Calculated properties

Task: estimate the r²SCAN with HSE06 band edges result for a sulfur vacancy (V_{S}) in ZnCa2BaS4 (space group Cmcm, No. 63) (Wyckoff position 4a (0, 0, 0)) (remark: further charges may be stable; The perfect crystal gains by a distortion that a defect or a carrier set off in another calculation, so it is probably unstable at 0 K, and these numbers are for the undistorted form).
Answer: ε(2+/+) − E_v 2.18 eV and E_c − ε(2+/+) 0.87 eV

Task: estimate the r²SCAN+rVV10 result for a (010)-oriented Ba5TeSe4 surface (space group Immm, No. 71) (outermost layer Ba5TeSe4, subsurface Ba5TeSe4).
Answer: energy of occupied surface states above the valence band maximum 0.23 eV and half the trace of the surface stress tensor (tensile positive) 0.6 N/m

Task: estimate the DFT-HSE06 result for the (103) surface of CuInGa4Se8 (space group P-42m) (ending in Se over Se and Ga, from the bulk band edges).
Answer: ionisation energy 6.07 eV

Q: What does PBE0 give for the zirconium-scandium pair (Zr_{Al}–Sc_{Al}) in aluminum nitride (AlN)?
A: The ε(+/0) − E_v is 4.72 eV and the ε(0/-) − E_v is 5.20 eV.